Crystal & Case & Method & Remark & Nearest-neighbour Si_ads–Ru_surf distance [Å] & Nearest-neighbour H_ads–Ru_surf distance [Å] & Longest Si–H bond in the adsorbed species [Å] & Intra-adsorbate Si–Si bond length [Å] \\
\hline
SiH$_3$SiH$_2$ adsorbate on Ru(10$\bar{1}$5) precovered with acetylacetonate (acac) at an areal density of 1.8 nm⁻² & 1.69 nm² cell, acac: acetylacetonate & rev-vdW-DF2 & an adsorbate has partly split; an adsorbed state may be short-lived & 2.33 & 1.68 & 1.88 & 2.92 \\